With PBEsol, we obtain for randomly distributed Co_Ru substitutional defects in hexagonal Ru (P63/mmc) (3.1 for every 100 sites of the host lattice, starting from ferromagnetic order) a typical dNN(Co–Co) of 3.69 Å, a typical interatomic distance from cobalt to the closest ruthenium atom of 2.58 Å and a typical dNN(Ru–Ru) of 2.61 Å.